Computed values

(100) KInTe2 surface (space group I4/mcm, #140), 4.3 Å film / PET-OMAD-S (machine-learned potential) / surface energy γ: 0.2 J m-2
(100) Ni4Zn3Ge surface (space group I4/mmm, #139), 3.8 Å film / LDA (remark: doubtful: it includes the strain energy of another functional's geometry) / surface energy γ: 2.3 J m-2
(001) ErSnGe surface (space group Cmcm, #63), 4.0 Å film / PBEsol / surface energy γ: 0.8 J m-2
(110) Y4Ag3Zn surface (space group P4/mmm, #123), 10.1 Å film / r2SCAN+D3(BJ) (remark: doubtful: it includes the strain energy of another functional's geometry) / surface energy γ: 1.3 J m-2
(100) BaPt2AsSb surface (space group P2_1/m, #11), 9.4 Å film / PBEsol / surface energy γ: 0.8 J m-2
(110) Cu2CdSiS2Se2 surface (space group Fmm2, #42), 13.9 Å film / MACE-MPA-0 (machine-learned potential) / surface energy γ: 0.5 J m-2
(11-20) SnHgS2 surface (space group P-3m1, #164), 10.9 Å film / HSE06 (remark: doubtful: it includes the strain energy of another functional's geometry) / surface energy γ: 0.3 J m-2
(001) Sc2RhGeSi surface (space group C2/m, #12), 8.4 Å film / r²SCAN / surface energy γ: 1.3 J m-2
MnRhPtAl (space group F-43m), (110) surface, 4.3 Å film / PET-OMat-S (machine-learned potential) / surface energy γ: 1.6 J m-2
Hf4NbN5 (space group I4/m), (001) surface, 4.5 Å film / HSE06 (remark: doubtful: it includes the strain energy of another functional's geometry) / surface energy γ: 1.5 J m-2
BaNi2Si (space group Pmmn), (100) surface, 8.0 Å film / r²SCAN / surface energy γ: 1.1 J m-2
(110) Hf4CuZn surface (space group P4/mmm, #123), 6.7 Å film / PBEsol / surface energy γ: 2.1 J m-2
(100) LaMn2GeSi surface (space group I4mm, #107), 8.0 Å film / SevenNet-0 (machine-learned potential) / surface energy γ: 1.3 J m-2
CsGaBr4 (space group Pnma), (100) surface, 12.2 Å film / HSE12 (remark: doubtful: it includes the strain energy of another functional's geometry) / surface energy γ: 0.0 J m-2
(11-20) Cd5S4Se surface (space group R-3m, #166), 5.8 Å film / r2SCAN+D4 / surface energy γ: 1.0 J m-2
(110) VSnO4 surface (space group I4_1md, #109), 13.9 Å film / HSE03 (remark: doubtful: it includes the strain energy of another functional's geometry) / surface energy γ: 1.1 J m-2
(11-20) GaAlBi2 surface (space group R3m, #160), 4.5 Å film / PBEsol / surface energy γ: 0.4 J m-2
PtCu5Zn6 (space group Immm), (001) surface, 17.2 Å film / MACE-MPA-0 (machine-learned potential) / surface energy γ: 1.2 J m-2
Pb3Sn2Se5 (space group R-3m), (11-20) surface, 6.4 Å film / r²SCAN / surface energy γ: 0.5 J m-2
(11-20) MgLaPd2 surface (space group R-3m, #166), 9.0 Å film / HSE06 (remark: doubtful: it includes the strain energy of another functional's geometry) / surface energy γ: 1.1 J m-2
(11-20) CaYPd4Al2 surface (space group P-6m2, #187), 4.3 Å film / HSE06 (remark: doubtful: it includes the strain energy of another functional's geometry) / surface energy γ: 1.2 J m-2
Co3Ag (space group P-6m2), (11-20) surface, 5.2 Å film / HSE06 (remark: doubtful: it includes the strain energy of another functional's geometry) / surface energy γ: 1.2 J m-2
Al2V2O7 (space group C2/c), (001) surface, 4.8 Å film / MACE-MPA-0 (machine-learned potential) / surface energy γ: 1.1 J m-2
(100) Co3Ag2Al surface (space group C2/m, #12), 8.1 Å film / PBEsol / surface energy γ: 1.8 J m-2
(110) RuIr2NiAl4 surface (space group P4mm, #99), 8.4 Å film / PBEsol / surface energy γ: 2.3 J m-2
(010) Ca2PtAu surface (space group Amm2, #38), 7.8 Å film / CHGNet 0.3.0 (machine-learned potential) / surface energy γ: 0.6 J m-2
Sr2PdCuAs2 (space group P-6m2), (11-20) surface, 4.2 Å film / HSE06 (remark: doubtful: it includes the strain energy of another functional's geometry) / surface energy γ: 0.9 J m-2
MgZn2Se2Te (space group Cm), (010) surface, 8.3 Å film / HSE06 / surface energy γ: 0.3 J m-2
ZrTiGe2O8 (space group Cmm2), (010) surface, 9.8 Å film / PBEsol / surface energy γ: 0.9 J m-2
(0001) FeCuO3 surface (space group R-3, #148), 9.1 Å film / r2SCAN+rVV10 (remark: not the ground state; doubtful: it includes the strain energy of another functional's geometry) / surface energy γ: 0.8 J m-2
(100) Ba2CuGe2O7 surface (space group P-42_1m, #113), 4.2 Å film / PBEsol / surface energy γ: 0.7 J m-2
(001) MgGaAs surface (space group C2, #5), 7.5 Å film / MACE-MPA-0 (machine-learned potential) (remark: doubtful) / surface energy γ: 0.3 J m-2